[r2SCAN meta-GGA] LiHg2TlSeS3 (Cm): E_form = -0.50 eV atom⁻¹
[DFT-LDA] Ba2SrNa (P4mm), on the lattice of Ba2SrCa: calculated E_gap = 0.00 eV